r2SCAN+rVV10 run on hydroxylated monoclinic HfO2(-111), with 2.3 terminal OH and 2.3 bridging OH per nm², N atom (in C16H40N4Ta; bonded to 2 C and Ta; one of 2 alike) of reacted Ta(NtBu)(NEt2)3 (turned into C16H40N4Ta (with H from the slab, on O)), coverage 0.57 per nm² (remark: other products may be lower) finished: d(N–C) = 1.46 Å, d(N–Ta) = 2.03 Å, z − z(top heavy atom of the adsorbate-free surface) = 1.7 Å
r2SCAN+rVV10 run on hydroxylated hexagonal La₂O₃(0001) (10.0 OH/nm²), N atom (in C7H12HfNO; bonded to 2 C and Hf, and to La of the surface) of the adsorbed product of the step O-Hf(C5H5)(NMe2)2* + H2O → O-Hf(C5H5)(NMe2)(OH)* + HNMe2 (earlier: HfCp(NMe2)3 binds at O-H and loses NMe2 as HNMe2), areal coverage of 0.83 per square nanometer (remark: one of several forms of this termination; the surface is metastable, as it has a lower form; the product may have lower forms) finished: d(N–C) = 1.45 Å, d(N–Hf) = 2.22 Å, adsorbate–surface N–La bond length = 2.81 Å, z − z(top heavy atom of the adsorbate-free surface) = 1.2 Å
r2SCAN+rVV10 run on bare α-Al₂O₃ (0001) substrate, N atom (bonded to 2 C and Al, and to Al of the surface; one of 3 alike) of intact adsorbed Al(NMe2)3, areal coverage of 0.73 per square nanometer (remark: partly dissociated, with a bond stretched by over 18%) finished: d(N–C) = 1.48 Å, d(N–Al) = 2.13 Å, adsorbate–surface N–Al bond length = 1.93 Å, z − z(top heavy atom of the adsorbate-free surface) = 2.1 Å